Computed values

formula	symmetry	case	lab value	theory	remark	result
gas-phase dissociative electron attachment e⁻ + TiCp2Me2 → TiCp2Me⁻ + CH3	-	-	-	B2GP-PLYP-D3(BJ)//ωB97X-D3(BJ)	not checked against measurements	thermochemical threshold at 0 K 1.77 eV
In-substituted wurtzite ZnO (cation-site fraction 12.5%) with compensating cation vacancies (cation-site fraction 6.25%)	-	fully relaxed, single Zn39In6O48 SQS	-	r²SCAN+rVV10	-	(Z*11 + Z*22)/2 of Zn, mean, with axis 3 along c 2.10 e; mean Born dynamical charge of Zn along [0001] or [001] (c axis) 2.13 e; (Z*11 + Z*22)/2 of In, mean, with axis 3 along c 2.88 e; mean Born dynamical charge of In along [0001] or [001] (c axis) 3.21 e; (Z*11 + Z*22)/2 of O, mean, with axis 3 along c -2.07 e; mean Born dynamical charge of O along [0001] or [001] (c axis) -2.13 e
hydroxylated α-cristobalite SiO2(101) with 4.9 single silanols per nm², after adsorption of 4.9 HCl per nm²	-	reaction HCl(g) → HCl(surface, split or whole), surface area of 1.63 nm² per cell	-	rev-vdW-DF2//r²SCAN+rVV10	not checked against measurements	mean reaction energy between zero coverage and this coverage -0.50 eV; interval-averaged reaction energy (coverage from 3.7/nm² to the current coverage) -0.54 eV
OH-terminated amorphous Al2O3 (7.2 OH nm⁻²)	-	acetone adsorbed, lateral cell area 1.11 nm², under 10 Pa of gas	-	transition-state theory on rev-vdW-DF2//r²SCAN+rVV10	not checked against measurements; includes a surface proton's move; one patch of a glass that a learned potential made; the slab has a lower form	lg θeq for molecular adsorption at 250 °C, with no reactions considered -4.7
O at the (11-24)[1-100] symmetric tilt grain boundary of hcp Ru	-	one segregated atom for every 0.65 nm² of boundary	-	RPBE	the same calculation in r2SCAN missed its lab check	segregation energy at the most stable site, relative to an interstitial site in bulk Ru (negative = favorable segregation) -1.83 eV
gaseous CoOF	-	name: fluorooxocobalt	-	ωB97X-D3(BJ)	-	Hirshfeld charge of the cobalt atom 0.66 e; Hirshfeld charge of the oxygen atom -0.32 e; Hirshfeld charge of the fluorine atom -0.34 e; Hirshfeld spin population ρ_spin(Co) 2.95; Hirshfeld spin population ρ_spin(O) 0.95; Hirshfeld spin population ρ_spin(F) 0.10
amorphous InGaZnO4 (cooled at 3 K/ps)	-	In atom (neighbours O at 2.08, 2.11, 2.21, 2.25, 2.42 and 2.46 Å; nearest metal Ga at 3.18 Å; 5.35 Å from the defect) at an O vacancy (charge +1; the missing O was bonded to 2 In, 1 Ga and 1 Zn; nearest metals Zn at 1.8 Å, In at 2.0 Å, Ga at 2.1 Å, In at 3.1 Å and Ga at 3.6 Å)	-	HSE06 on r²SCAN geometries	not checked against measurements; a learned potential made the glass; it may ionize in a larger cell; this method's Ga and In couplings were 30 to 70% too small in two measured radicals; the isotropic part lacks core polarization; this form is never the stable one in HSE06	isotropic hyperfine constant A_iso of ¹¹⁵In 94.0 MHz; weakest principal hyperfine coupling to the indium-115 nucleus 92.0 MHz; ¹¹⁵In HFCC (intermediate-magnitude principal component) 93.0 MHz; largest-magnitude principal value of the ¹¹⁵In hyperfine tensor 98.0 MHz
single Ir adatom on H-terminated Si(111) (one H per surface Si atom)	-	-	-	transition-state theory on rev-vdW-DF2	the same calculation in r2SCAN+rVV10 missed its lab check on barriers; the search for paths was incomplete; a saddle lies slightly off the traced path; it lies within the top layers, so is no ordinary adatom; the prefactor is assumed, and may be tenfold off	hopping rate per path in the easiest direction at 25 °C 7.8e-05 s⁻¹; hopping rate per path in the easiest direction at 100 °C 0.24 s⁻¹; hopping rate per path in the easiest direction at 250 °C 2500 s⁻¹; hopping rate per path in the easiest direction at 400 °C 460000 s⁻¹
wurtzite ZnO	-	N-for-O substitution neighboring an O monovacancy, charge 0, spin 1/2, about Cs symmetry, nucleus: Zn with 3 O at 1.94 to 1.95 Å, with the most spin, mean of 2 alike	-	PBEsol on HSE06 geometries	this charge is never the stable one; the isotropic part lacks core polarization	⁶⁷Zn Fermi contact parameter a 93.6 MHz; ⁶⁷Zn dipolar hyperfine coupling T (A∥ = a_iso + 2T) 5.18 MHz
OH-terminated amorphous HfO2 (6.7 OH nm⁻²)	-	bis(ethylcyclopentadienyl)ruthenium adsorbed on a full inhibitor layer of acetic acid (bound by AcOH + OH* → C2H3O2* + H2O; 6.7 per nm²), A = 1.19 nm² per cell	-	optB88-vdW//r²SCAN+rVV10	not checked against measurements; one patch of a glass that a learned potential made	adsorption energy of the intact molecule, negative when bound -0.95 eV
dissociation of adsorbed CCHCHCHC into adsorbed CHCHC and CHC on the Si-terminated TaSi2(10-12) surface	-	-	-	RPBE//rev-vdW-DF2	not checked against measurements; the surface itself rearranges	ΔE of reaction with adsorbates at infinite separation -0.63 eV
gas-phase ion-pair formation e⁻ + RuEt(CO)2 → RuEt(CO)⁻ + CO⁺ + e⁻	-	-	-	CCSD(T)//ωB97X-D3(BJ)	not checked against measurements; a ground state's spin is unsure	thermochemical threshold at 0 K 14.66 eV
formation of Ta(CH3C(CH2)CH3)F4* and H* from Ta(CH3CH(CH2)CH3)F4* on the Al-terminated (110) facet of Al3Ta	-	-	-	RPBE//rev-vdW-DF2	the barrier may be too low, as DFT didn't follow the whole path	activation energy from the adsorbed reactant 0.62 eV
amorphous In-Zn-O with In:Zn = 1:1	-	O atom (neighbours Zn at 1.95 Å (which has 4 O), Zn at 2.04 Å (4 O), In at 2.21 Å (5 O), In at 2.23 Å (6 O)), non-defective cell, melt-quench realization 3, spectrum broadened by 1 eV, photon energies calibrated using the experimental ZnO peak	-	r²SCAN with a full core hole	not checked against measurements; a learned potential made the glass	cross section at the 1st of 4 maxima in the O K-edge NEXAFS spectrum 1.08 Mb; O K-edge XAS intensity at the top of peak 2 of 4 (as a cross section) 0.84 Mb; O K-edge NEXAFS cross section at the 3rd of 4 maxima 0.85 Mb; photoabsorption cross-section σ at O K-edge peak 4 of 4 0.40 Mb
gas-phase dissociative ionization e⁻ + SiMe3(OtBu) → SiMe2(OtBu)⁺ + CH3 + 2 e⁻	-	-	-	B2GP-PLYP-D3(BJ)//ωB97X-D3(BJ)	not checked against measurements	thermochemical threshold at 0 K 9.53 eV
gas-phase reaction Sn(hmds)2 → Sn(hmds) + hmds	-	hmds: bis(trimethylsilyl)amido	-	a collision-limit estimate on ωB97M(2)//PBE0-D3(BJ)	not checked against measurements	log₁₀ of the upper-bound high-pressure-limit rate coefficient in s⁻¹ at 200 °C -14.4; log₁₀ of the upper-bound high-pressure-limit rate coefficient in s⁻¹ at 300 °C -7.9; log₁₀ of the upper-bound high-pressure-limit rate coefficient in s⁻¹ at 400 °C -3.4
reaction Al(CH3CH(CH2)CH3)2(CH2CHCH2)* → Al(CH3CH(CH2)CH3)(CH2CHCH2)* + CH3CH(CH2)CH3* on Al/Rh-terminated RhAl(110)	-	-	-	optB88-vdW//rev-vdW-DF2	the same calculation in rev-vdW-DF2 missed its lab check; no saddle was found on the path	apparent barrier along the proposed path, referenced to the gas-phase reactant -2.42 eV
polar orthorhombic (Pca21) ZrO2 with Y on 6.25% of the cation sites and compensating vacancies on 1.56% of the O sites	-	Zr30Y2O63 SQS supercell, one configuration, matched to the polar phase's (111) plane at -2% biaxial strain, own lowest-energy orientation	-	HSE06 on r²SCAN+rVV10 geometries	not checked against measurements	computed energy gap (counting any defect levels) 4.79 eV
Au	Fm-3m	free-standing 1.86 nm thick (100) film, 9 atomic layers	-	DFT (r2SCAN)	not checked against measurements	energy per atom relative to the bulk crystal at 0 K 0.123 eV per atom; effective surface energy γ_eff at 0 K (excess energy per nominal area) 1.04 J/m²
Al6/Rh(111)	-	unreacted adsorbed state	-	DFT-PBEsol	the same calculation in r2SCAN+rVV10 missed its lab check; a larger cell may hold a lower, longer shape	energy of the heaped or upright form less the flat-lying form 2.54 eV
shorted thin-film capacitor of wurtzite-structured GaN(0001) with N-terminated HfN(111) as top and bottom electrodes	-	single-domain slab with 8 cation planes, HfN in the NaCl structure strained to fit it, atomically abrupt interfaces	-	r²SCAN+rVV10	not checked against measurements; an electrode reconstructed; sensitive to the k-mesh; a band edge is near the Fermi level in r2SCAN+rVV10, so carriers may spill into the film	D at the film center 135.9 μC/cm²
GaMe3 adsorbed on β-Si3N4(0001) with 6.0 NH2 and 6.0 NH per nm²	-	intact molecule, surface coverage 0.67 nm^-2	-	CCSD(T)-corrected RPA+rSE//r²SCAN+rVV10	not checked against measurements	electronic adsorption energy ΔE_ads, exothermic negative -1.01 eV
Tl-doped Ge (Fd-3m, 3.4×10²⁰ cm⁻³, 0.781 at.% substitutional Tl)	-	periodic array of neutral dopants, at the undoped r2SCAN lattice, conduction band edge taken at L	-	DFT (r2SCAN)	not checked against measurements	difference in Fermi level depth in the valence band (with SOC minus without, undoped host, rigid bands, equal hole count) 0.088 eV
gas-phase silylation reaction PtCl2(CO)2 + SiH2Cl2 → Pt(SiHCl2)Cl(CO)2 + HCl	-	-	-	PBE0-D3(BJ)//ωB97X-D3(BJ)	not checked against measurements; a lower saddle may exist	TS enthalpy at 298 K relative to separated reactants (singlet pathway, step 1 of 2) 108.5 kJ/mol
trivalent silicon defect bonded to three oxygen atoms near the interface of SiO2 on the polar faces of 4H-SiC	-	4.6 Å into the amorphous SiO2 from interface 1, the Si face, (0001), of 4H-SiC against SiO2, total charge 0, reaction: Si-H + HF → Si-F + H2	-	RPBE	one path at one site in one model; not checked against measurements	EIS − [E(neutral passivated site) + E(HF, gas)] 0.06 eV; transition-state energy relative to the isolated neutral passivated site and gas-phase HF 1.63 eV; energy of the reaction end point, taking the isolated charge-neutral passivated site plus HF(g) as zero -0.85 eV; ΔE of reaction, isolated reactants to isolated products -1.12 eV
NH3* → NH2* + H* on the Si-terminated NiSi2(111) surface	-	-	-	rev-vdW-DF2	-	transition-state N–H bond length for the bond being broken 1.49 Å; imaginary frequency of the transition state (magnitude, rigid slab) 1349 1/cm; net Bader charge of the adsorbate at the transition state -0.50 e; zero-point energy correction to the forward activation energy -0.20 eV
Si–H bond-breaking reaction of the model silicon cluster Si(SiH3)F2-H with HF2⁻ in water	-	3 additional explicit H₂O, etchant at 1 mol L⁻¹, associative reaction path	-	PBE0-D3(BJ)/SMD//B3LYP-D4	this method missed its lab check; the change with temperature is unreliable	common logarithm of the transition-state theory (TST) rate per bond per second in 1 molar etchant at 80 °C 6.4
beta-Ga2O3	C2/m	Ir on Ga's site, on the 4i site with 6 O neighbours at a mean 2.00 Å	Ga2O3 (C2/m): defect level below the conduction band 2.25 eV (single crystal, for Ir, deep donor, Ir3+/Ir4+, Ga(II) site, optical threshold, photoinduced IR absorption)	DD-RSH-CAM	spin-orbit coupling matters here, and is left out; less sure for a partly filled d or f shell; the host's gap may be too wide	double donor level (2+/+) above Ev 1.84 eV; double donor level (2+/+) below Ec 3.90 eV; donor level (+/0) above Ev 3.18 eV; donor level (+/0) below Ec 2.57 eV
MoCl5 adsorbed on bare TiN(100)	-	coverage 0.86 per nm², intact	-	rev-vdW-DF2	-	minimum Cl-Ti distance between adsorbate Cl and surface Ti 2.41 Å
amorphous In-Ga-Zn oxide (In:Ga:Zn = 5:1:3)	-	Zn atom (neighbours O at 1.86, 1.88 and 2.05 Å; nearest metal Zn at 2.95 Å; 2.16 Å from the defect) at an O vacancy (charge +1; the missing O was bonded to 1 Ga and 2 Zn; nearest metals Ga at 1.8 Å, Zn at 2.0 Å, Zn at 2.2 Å, In at 2.9 Å and Ga at 3.4 Å)	-	HSE06 on r²SCAN geometries	not checked against measurements; a learned potential made the glass; the isotropic part lacks core polarization; this form is never the stable one in HSE06	contact hyperfine coupling to the Zn-67 nucleus 17.5 MHz; ⁶⁷Zn HFC tensor principal value of least magnitude 13.4 MHz; principal ⁶⁷Zn hyperfine coupling constant of intermediate magnitude 16.3 MHz; zinc-67 principal hyperfine parameter A of largest magnitude 22.7 MHz
bare Ir(111) as against amorphous SiO2 with 4.1 × 10¹⁴ OH/cm²	-	initial uptake of MoOCl4 with no inhibitor, P_prec = 10 Pa	-	transition-state theory on optB88-vdW//r²SCAN+rVV10 (no better than guessing on published processes)	r2SCAN+rVV10 missed its lab check on sticking probabilities; first steps on ideal surfaces, not a film's selectivity; one patch of a glass that a learned potential made; the slab has a lower form; this approach missed its lab check on selectivity; uptake on Ir(111) may be too high	log10 of the uptake rate ratio of Ir(111) to SiO2 at 250 °C 1.1; log10 of the uptake rate ratio of Ir(111) to SiO2 at 400 °C 1.9; log10 of the uptake rate ratio of Ir(111) to SiO2 at 550 °C 1.5
Y2Ir3Ge5	Ibam	after r2SCAN structural relaxation, unit cell with c < a < b	-	HSE06 + Boltzmann transport with a constant mean free path	not checked against measurements	three-axis-averaged transverse orbital Δρ/ρ(0) at Bℓ = 100 T nm (ℓ the mean free path) 4.0 %; three-axis-averaged transverse orbital Δρ/ρ(0) at Bℓ = 1000 T nm (ℓ the mean free path) 85 %; orbital LMR at B × MFP = 100 T nm (mean of three axes) 1.9 %; orbital LMR at B × MFP = 1000 T nm (mean of three axes) 23 %